DFT results

CuAl2 (space group P-3m1), neutral Cu antisite on the Al site, 27-atom simulation cell, Al-rich chemical potentials by PBEsol (remark: doubtful) -> formation enthalpy 0.45 eV